{"compound": "CsBr2Cl6", "space_group": "C2/c, #15", "method": "r2SCAN+rVV10", "shortest Cl–Cl distance [angstrom]": 2.04, "distance between the nearest bromine and chlorine atoms [angstrom]": 2.32, "distance between the nearest cesium and chlorine atoms [angstrom]": 3.53}
{"compound": "Mg6PdZn5 intermetallic", "space_group": "P2/m, #10", "method": "r2SCAN", "distance between the nearest magnesium and palladium atoms [angstrom]": 2.75, "distance between the nearest magnesium and zinc atoms [angstrom]": 2.75}